{"formula": "CoPS (100)", "sg": "P213", "case": "NSP calculation", "xc": "r²SCAN+rVV10", "surface energy [J/m²]": 1.6}